First-principles data

RaOs2O6 (Cmcm) | r²SCAN | maximum on-site magnetic moment: 0.89 μ_B | saturation magnetization: 0.00 T | min(E_non-FM) − E_FM: -148 meV per magnetic atom